DFT results

Bi3CuLa5 (10-12) (space group P6_3/mcm) / PBEsol / surface energy 0.87 J/m²
Sr4Hf3Si(BO3)8 (space group R-3), (01-12) surface / r2SCAN / surface energy 0.82 J/m²